First-principles data

Compound, Symmetry, Case, Theory, Result
niobium (Nb), -, -, LDA, electronic density of states near the Fermi level (within about 0.2 eV) 1.452 states/eV per atom; average vF 5.830 10⁵ m/s
Zr3TiN4, Pmmm, -0.8% biaxial strain in the (010) plane, PBE, electronic density of states near the Fermi level (within about 0.2 eV) 0.377 states/eV per atom; strain energy Es 2.876 meV/atom; mean biaxial stress (tension positive) -4.861 GPa
W4CoCu, R-3m, -, LDA, electronic density of states near the Fermi level (within about 0.2 eV) 1.293 states/eV per atom; max. atomic spin moment ms 0.000 Bohr magnetons
Al4C2Si, R3m, -, r²SCAN, electronic density of states near the Fermi level (within about 0.2 eV) 0.377 states/eV per atom